DFT results

formula, system, method, remark, stable charge with the Fermi level at the VBM of β-Ga2O3 [e], stable charge with the Fermi level at the CBM of β-Ga2O3 [e]
O vacancy with added 2 H near the interface of amorphous Al2O3 on β-Ga2O3(-201), 1.1 Å into the amorphous Al2O3 from interface 1, r2SCAN, one site in one model; shallow levels aren't counted; the passivant doesn't stay bonded at the defect; a nearby site is lower; a lower state of another sort isn't counted; includes a wider rearrangement of the stack; its depth differs with its charge, 4, 2